Si(nPr)Cl3 adsorbed on α-cristobalite SiO2(101) with 4.9 single silanols per nm², coverage 0.61 per nm², intact by r²SCAN+rVV10 → Q$_{Bader}$(adsorbate), net 0.03 e, vacuum level shift upon adsorption -0.04 eV
BH$_3$ on amorphous Al$_2$O$_3$ with 7.2 OH/nm², molecularly adsorbed at 0.90 per nm² by r²SCAN+rVV10 (remark: one small patch, and a learned potential made the glass; the surface is metastable, as it has a lower form; a bond of the surface opens) → Q$_{Bader}$(adsorbate), net -0.04 e, vacuum level shift upon adsorption 0.15 eV
CH$_3$CHCHC/Rh(211) adsorption system by rev-vdW-DF2 → adsorbate net charge from Bader charge analysis -0.34 e, ΔΦ upon adsorption (1 adsorbate per 1.07 nm²) -0.52 eV, highest-frequency harmonic mode of the adsorbate 3023 cm^-1
Hf(OMe)4 adsorbed on amorphous Si3N4 with 4.3 NH2 and 4.3 NH per nm², coverage 0.86 per nm², intact by r²SCAN+rVV10 (remark: one small patch, and a learned potential made the glass; the surface is metastable, as it has a lower form) → Q$_{Bader}$(adsorbate), net -0.19 e, vacuum level shift upon adsorption 0.09 eV
adsorbed ethanol on the bare (110) surface of tungsten, molecularly adsorbed at 0.88 per nm² by r²SCAN+rVV10 → Q$_{Bader}$(adsorbate), net 0.00 e, change in surface work function due to the adsorbate -1.01 eV
CNH/Ni(111) adsorption system by rev-vdW-DF2 → adsorbate net charge from Bader charge analysis -0.33 e, ΔΦ upon adsorption (1 adsorbate per 0.85 nm²) -0.35 eV, highest-frequency harmonic mode of the adsorbate 3454 cm^-1
C* on Ir(211) by rev-vdW-DF2 → adsorbate net charge from Bader charge analysis -0.49 e, ΔΦ upon adsorption (1 adsorbate per 1.09 nm²) 0.09 eV, highest-frequency harmonic mode of the adsorbate 576 cm^-1
HCl on hydroxylated monoclinic HfO$_2$($\bar{1}$11) with 2.3 terminal and 2.3 bridging OH per nm², molecularly adsorbed at 0.76 per nm² by r²SCAN+rVV10 (remark: at best metastable, as a reacted form is lower in r2SCAN+rVV10) → Q$_{Bader}$(adsorbate), net 0.00 e, vacuum level shift upon adsorption 0.04 eV
MeOH adsorbed on fluorinated monoclinic ZrO2(-111), with 18.0 F per nm², molecularly adsorbed at 0.75 per nm² by r²SCAN+rVV10 (remark: the surface is metastable, as it has a lower form; a bond of the surface opens) → Q$_{Bader}$(adsorbate), net 0.09 e, vacuum level shift upon adsorption -0.48 eV
EtCp adsorbed on Si-terminated NiSi2(111) by rev-vdW-DF2 → adsorbate net charge from Bader charge analysis -0.55 e, ΔΦ upon adsorption (1 adsorbate per 1.15 nm²) -0.34 eV, highest-frequency harmonic mode of the adsorbate 3119 cm^-1
cyclo[CH2CHCHCHCHCH] adsorbed on Si-terminated C54-TiSi2(111) by rev-vdW-DF2 → adsorbate net charge from Bader charge analysis -0.51 e, ΔΦ upon adsorption (1 adsorbate per 1.36 nm²) -0.41 eV, highest-frequency harmonic mode of the adsorbate 3097 cm^-1
SiF$_3$/Mo(110) adsorption system by rev-vdW-DF2 → adsorbate net charge from Bader charge analysis -0.60 e, ΔΦ upon adsorption (1 adsorbate per 1.12 nm²) 0.40 eV, highest-frequency harmonic mode of the adsorbate 858 cm^-1
adsorbed Ti(CH$_3$)(NH)Cl$_3$ on N/Ti-terminated TiN(100) by rev-vdW-DF2 → adsorbate net charge from Bader charge analysis -1.36 e, ΔΦ upon adsorption (1 adsorbate per 1.07 nm²) 1.64 eV, highest-frequency harmonic mode of the adsorbate 3415 cm^-1
SO$_2$ on 1 ML fcc-site H preadsorbed on Ru(0001), molecularly adsorbed at 0.99 per nm² by r²SCAN+rVV10 (remark: a bond of the surface opens) → Q$_{Bader}$(adsorbate), net -0.54 e, change in surface work function due to the adsorbate 0.64 eV
acetone adsorbed on bare anatase TiO2(101), molecularly adsorbed at 0.86 per nm² by r²SCAN+rVV10 → Q$_{Bader}$(adsorbate), net 0.06 e, vacuum level shift upon adsorption -1.09 eV
adsorbed CNH on Hf/N-terminated HfN(100) by rev-vdW-DF2 (remark: the program warned about an electronic state) → adsorbate net charge from Bader charge analysis -0.94 e, ΔΦ upon adsorption (1 adsorbate per 1.03 nm²) 0.03 eV, highest-frequency harmonic mode of the adsorbate 3255 cm^-1
SiH(NMe2)3 adsorbed on bare Cu2O(111), coverage 0.81 per nm², intact by r²SCAN+rVV10 (remark: at best metastable, as a reacted form is lower in r2SCAN+rVV10) → Q$_{Bader}$(adsorbate), net 0.13 e, vacuum level shift upon adsorption -1.39 eV
adsorbed CH$_2$CCH on Al/Rh-terminated RhAl(110) by rev-vdW-DF2 → adsorbate net charge from Bader charge analysis -0.98 e, ΔΦ upon adsorption (1 adsorbate per 1.01 nm²) -0.56 eV, highest-frequency harmonic mode of the adsorbate 3101 cm^-1
adsorbed O atom on amorphous InGaZnO$_4$ (6.9 OH/nm²), coverage of 0.86 nm⁻² by r²SCAN+rVV10 (remark: one small patch, and a learned potential made the glass; the surface is metastable, as it has a lower form; a bond of the surface opens) → Q$_{Bader}$(adsorbate), net -0.65 e, vacuum level shift upon adsorption 0.18 eV, magnitude of the net Hirshfeld spin moment on the adsorbate 0.00 Bohr magnetons
CH$_3$CH(CH)NC(CH$_3$)NCH(CH$_3$)CH$_3$/Co(0001) adsorption system by rev-vdW-DF2 → adsorbate net charge from Bader charge analysis -0.88 e, ΔΦ upon adsorption (1 adsorbate per 1.33 nm²) -1.20 eV, highest-frequency harmonic mode of the adsorbate 3082 cm^-1
surface-bound SiH$_2$CH$_3$ on silicon-terminated CoSi$_2$(111) by rev-vdW-DF2 → adsorbate net charge from Bader charge analysis 0.06 e, ΔΦ upon adsorption (1 adsorbate per 1.12 nm²) -0.10 eV, highest-frequency harmonic mode of the adsorbate 3023 cm^-1
atomic H adsorbed on hydroxylated bixbyite Y2O3(111), with 3.1 bridging OH per nm², coverage of 0.52 nm⁻² by r²SCAN+rVV10 → Q$_{Bader}$(adsorbate), net 0.55 e, vacuum level shift upon adsorption 0.51 eV, magnitude of the net Hirshfeld spin moment on the adsorbate 0.03 Bohr magnetons
Me-amd adsorbed on Co/Si-terminated CoSi(100), Me-amd: N,N'-dimethylacetamidinate by rev-vdW-DF2 → adsorbate net charge from Bader charge analysis -0.65 e, ΔΦ upon adsorption (1 adsorbate per 1.17 nm²) -1.08 eV, highest-frequency harmonic mode of the adsorbate 3075 cm^-1
Ni(CO)$_4$ on the Ni/Si-terminated NiSi(111) surface at an initial Si adatom coverage of 5.2 nm⁻², periodic surface cell of 1.16 square nanometres by rev-vdW-DF2 (remark: the surface itself rearranges; an adsorbed state may be short-lived) → adsorbate net charge from Bader charge analysis -2.49 e, ΔΦ (after minus before adsorption) 0.19 eV, highest-frequency harmonic mode of the adsorbate 2049 cm^-1